r2SCAN+rVV10 with HSE06 band edges predicts that a S vacancy defect (Vac(S)) in DyTb2Cs3S6 [C2/m, No. 12] (4i position, fractional coordinates 0.23, 0, 0.68) (remark: further charges may be stable) has a number of unpaired electrons (q = +2) of 0.00, a number of unpaired electrons (q = +1) of 1 and a number of unpaired electrons (q = 0) of 0.00. r²SCAN gives a random alloy of Ga0.875Mo0.125N [P63mc] a mixing enthalpy of 106.7 meV per atom, a symmetric Margules parameter W of 1.950 eV per shared site, a net spin magnetic moment per atom of 0.03 μB/atom, a density ρ of 6.20 g/cm^3 and a volume expansion relative to Vegard's rule of 1.8 %. HSE gives an Al interstitial defect (Al(i)) in bixbyite Y2O3 a triple donor level (3+/2+) above E_v of 4.25 eV, a triple donor level (3+/2+) below E_c of 1.40 eV, a double donor level (2+/+) above E_v of 4.73 eV, a double donor level (2+/+) below E_c of 0.92 eV, a donor level (+/0) above E_v of 4.78 eV and a donor level (+/0) below E_c of 0.88 eV. HSE gives the (010) surface plane of AlGa7O12 [P-1, No. 2] (outermost layer O, subsurface Ga, O and Ga, from the bulk band edges) an ionisation energy of 8.66 eV. r²SCAN predicts that the (10-11) surface plane of PtLi2 [P6/mmm, No. 191] (outermost layer Li, subsurface Pt) has an E_vac − E_F of 3.09 eV. HSE predicts that B on Si's site next to P on Si's site in beta-Si3N4 [P63/m] (remark: some electrons of B_Si–P_Si(-4) may be the host's own; B_Si–P_Si(-4) may not be converged) has a transition level (2−/4−) above E_v of 5.60 eV and a transition level (2−/4−) below E_c of 0.17 eV. r2SCAN with HSE06 band edges predicts that a H interstitial defect (H(i)) in L-Mg2NF (at the chemical potential limit most favorable to the defect) has an E_f(q = +1, E_F = E_VBM) of -0.75 eV and an E_f(q = -1, E_F = E_VBM) of 4.29 eV. r²SCAN predicts that the (100) surface plane of Ti2SrBaO6 [P4/mmm, No. 123] (outermost layer BaSrO2, subsurface Ti2O4, from the bulk band edges) has an ionisation energy of 3.34 eV.